crystal  space group  functional  mean atomic volume [A^3/atom]
LaNO2Ti  Pmma, No. 51  MACE-MPA-0 (machine-learned potential)  12.5